Task: estimate the HSE06-D3(BJ)//r2SCAN+rVV10 result for the etch step F(g) → F (on its neighbour Ge), with the surface's Ge-Ge parted (the first reaction of F• near the Ge-Ge chain bond of (*Ge)(*GeF)2GeF) on Ge(110) terminated with one F per outermost Ge atom (1.36 nm² cell) (remark: not checked against measurements).
Answer: reaction energy with the separated reactants as the zero of energy -2.71 eV